Computed values

formula & symmetry & method & remark & bulk modulus [GPa] \\
\hline
tetragonal Hf$_{3}$TaMn$_{4}$ & P4/mmm & PET-OMat-S (machine-learned potential) & - & 155 \\
Ni5Ga4Al & P4/mmm & MACE-MPA-0 (machine-learned potential) & - & 158 \\
cubic ZrCu$_{4}$Al & F$\bar{4}$3m & HSE06 hybrid DFT & - & 132 \\
rhombohedral BiGaO$_{3}$ & R$\bar{3}$ & DFT (PBEsol) & doubtful: it relaxed to a cell whose proportions differ from the given one's by over 8% & 41 \\